{"formula": "monoclinic HfO2", "sg": "P2_1/c", "case": "point defect Hg_Hf, total magnetization (μB): 1 for q = -3, 0 for q = -4, metastable minimum for q = -4", "xc": "r2SCAN", "remark": "one charge is never the lowest (negative U); one vibration describes it poorly; from an extrapolated curve; such barriers missed their lab check, and real ones can be far lower", "Eb (Marcus), electron capture, q = -3 [eV]": 0.22}
{"formula": "bare Ru(0001)", "case": "reaction [C4H9S]* + Hf(NO3)4 → NO3* + [C4H9S]Hf(NO3)3 at a full inhibitor layer of butanethiol (bound by BuSH → C4H9S* + ½ H2; 5.7 per nm²), 1.57 nm² cell", "xc": "rev-vdW-DF2//r2SCAN+rVV10", "remark": "not checked against measurements; from a constrained structure, not a true saddle", "apparent barrier (transition state vs. separated reactants) [eV]": 3.75}
{"formula": "second intermediate in the aqueous cleavage of the Si-O bond of SiF3-OSi(CH3)3 (a cluster model of a silylated oxide or low-k film) by HF2⁻", "case": "3 further explicit waters, etchant at 1 mol/L, associative path; at this point: adduct", "xc": "B3LYP-D4/C-PCM", "interatomic distance r(Si-O) for the bond to the departing group [Å]": 1.881}
{"formula": "•Si≡O_3 centre near the polar-face 4H-SiC/SiO2 interface", "case": "4.6 Å into the amorphous SiO2 from interface 1, the Si face, (0001), of 4H-SiC against SiO2, total charge 0, reaction: Si-H + HF → Si-F + H2", "xc": "r2SCAN + transition-state theory with a kT/h prefactor", "remark": "one path at one site in one model; not checked against measurements", "log10 kf (kf in s⁻¹, ZPE-corrected) at 125 °C": -5.4, "log10 kf (kf in s⁻¹, ZPE-corrected) at 400 °C": 2.3, "log10 of the backward rate constant in s⁻¹, including ZPE correction, at 125 °C": -21.8, "log10 of the backward rate constant in s⁻¹, including ZPE correction, at 400 °C": -7.4}
{"formula": "gaseous triethoxoaluminium (Al(OEt)3)", "case": "C atom (bonded to 2 H, O and C; one of 3 alike), isolated molecular species", "xc": "r2SCAN+rVV10", "shortest C–H bond [Å]": 1.09, "longest C–H bond [Å]": 1.10, "bonded C–O distance [Å]": 1.41, "C-C bond distance [Å]": 1.52}
{"formula": "a bilayer of WSSe (S-W-Se from the bottom) on WSSe (Se-W-S from the bottom) in AbA BcB stacking", "case": "sites lettered from the bottom, anions in capitals, in an applied vertical field D/ε0, positive upward, atoms held fixed", "xc": "rev-vdW-DF2", "remark": "not checked against measurements", "α⊥/(ε_0A) (electronic polarizability normalized by area A, slope of potential step vs. field) [Å]": 10.88}
{"formula": "Ta", "sg": "Im-3m", "case": "unsupported (110) film with a thickness of 1.87 nm, made, 8-layer slab", "xc": "r2SCAN", "N(EF) [states/(eV atom)]": 1.22}
{"formula": "N_O in a-InGaZnO4 (cooling rate 3 K/ps)", "case": "charge +1, as N bonded to an O, with O bonded to In at 2.28 Å, In at 2.34 Å, In at 2.46 Å, and N bonded to Ga at 1.90 Å, Zn at 1.99 Å, In at 2.29 Å", "xc": "r2SCAN", "remark": "a learned potential made the glass", "d(O–N) [Å]": 1.526, "highest harmonic frequency from a partial Hessian of the defect atoms only [1/cm]": 745, "Bader charge q_Bader of that O [e]": -0.90, "Bader charge q_Bader of that N [e]": -0.89}
{"formula": "HfZrO4", "sg": "Pc", "case": "Cu on Hf's site, an ordered alloy, in its lowest form at each charge", "xc": "HSE06", "remark": "not checked against measurements", "defect relaxation volume in charge state -1 at EF = E_VBM [Å3]": -1.2, "V_rel (q = -1, EF = CBM) [Å3]": -3.0}
{"formula": "gas-phase reaction AlCl2(NiPr2) → AlCl2(NHiPr) + propene", "xc": "transition-state theory on r2SCAN-D4//PBE0-D3(BJ)", "remark": "not checked against measurements", "common logarithm of the unimolecular rate coefficient in the high-pressure limit (s⁻¹), 200 °C": -17.5, "common logarithm of the unimolecular rate coefficient in the high-pressure limit (s⁻¹), 300 °C": -12.1, "common logarithm of the unimolecular rate coefficient in the high-pressure limit (s⁻¹), 400 °C": -8.2}
{"formula": "displacement of H2O from neutral [MoF4(H2O)2] by F⁻ in water to give the [MoF5(H2O)]⁻ anion", "xc": "r2SCAN-D4/SMD//B3LYP-D4 with 12 explicit outer waters", "remark": "the same calculation in ωB97M-V/SMD missed its lab check; the method's mean absolute error on like measurements is 1.9 log units", "decadic logarithm of the complexation constant at 25 °C": 0.6}
{"formula": "indium-doped wurtzite AlN (16.7% of cation sites)", "case": "(0001) film, εxx = εyy = +2%, single SQS cell (Al40In8N48)", "xc": "r2SCAN+rVV10", "unit-cell volume per cation site [Å3]": 22.84, "lattice constant ratio (c/a)": 1.557, "average internal parameter u": 0.3864, "(σxx + σyy)/2 with z along the plane normal, tensile positive [GPa]": 8.0}
{"formula": "β-Ga2O3 (C2/m) with Hf on 2.5% of the Ga sites (9.5×10²⁰ cm⁻³)", "case": "periodic array of neutral dopants, site beside 6 O, at the undoped r2SCAN lattice, no spin-orbit coupling", "xc": "TASK on r2SCAN geometries", "remark": "the same calculation in HSE06 missed its lab check", "computed change in Eg with doping (host-like valence edge to host-like conduction edge) [eV]": 0.044}
{"formula": "amorphous In-Ga-Zn oxide (In:Ga:Zn = 2:2:1)", "case": "O atom (bonded to 2 In, 1 Ga and 1 Zn at 1.84 to 2.60 Å), defect-free, quenched sample 3", "xc": "r2SCAN with semicore states", "remark": "such values missed their lab check; a learned potential made the glass", "¹⁷O NMR quadrupolar coupling parameter C_Q [MHz]": -3.99}
{"formula": "dissociation of adsorbed CH3CH2CH into adsorbed CH3CH2C and H on Ir(111)", "xc": "harmonic transition-state theory on r2SCAN+rVV10//rev-vdW-DF2", "remark": "the same calculation in rev-vdW-DF2 missed its lab check on barriers; the saddle is mainly another motion than the bond's breaking", "log10 kf(200 °C) in s⁻¹": 11.7, "log10 kf(300 °C) in s⁻¹": 11.9, "log10 kf(400 °C) in s⁻¹": 12.0, "log10 kb (s⁻¹ per site, unit coverages) at 300 °C": 2.1}
{"formula": "sapphire (Al2O3)", "case": "Si_Al-V_O complex, charge 0, spin 1/2, about C1 symmetry, nucleus: Al with 5 O at 1.87 to 2.05 Å, 3.11 Å from the atom with the most spin", "xc": "DD-PBE0 on HSE06 geometries", "remark": "this charge is never the stable one; the isotropic part lacks core polarization", "isotropic ²⁷Al HFCC [MHz]": 496, "²⁷Al dipolar hyperfine coupling b (A∥ = a_iso + 2b) [MHz]": 19.5}